Calculated properties

At the HISS level, InPbTe [C2/m] shows a density of states within about 0.4 eV of the Fermi level of 0.127 states/eV per atom. At the HSE06 level, CdFeSn [P4/nmm] shows a density of states within about 0.4 eV of the Fermi level of 0.323 states/eV per atom and a largest spin moment on one atom of 3.134 μB.